Task: estimate the transition-state theory on rev-vdW-DF2//r2SCAN+rVV10 result for the etch step (*NH)2(*O)SiF + H(g) → (*NH)2SiHF + *O• (H• breaking the Si-O back bond, from the Si side; NH in place of two of the site's O neighbours) on hydroxylated (101) face of α-cristobalite (SiO2) bearing 4.9 Q³ silanols per nm² (periodic slab with a lateral area of 1.63 nm²) (remark: r2SCAN+rVV10 missed its lab check on barriers; a lower path may exist; semilocal DFT tends to lower or remove radicals' barriers; the saddle may be that of another motion).
Answer: log₁₀[r(1 Torr, 25 °C)/s⁻¹] for reaction from the gas phase (r per free site) -29.2, log₁₀[r(1 Torr, 250 °C)/s⁻¹] for reaction from the gas phase (r per free site) -14.5 and log₁₀[r(1 Torr, 600 °C)/s⁻¹] for reaction from the gas phase (r per free site) -6.8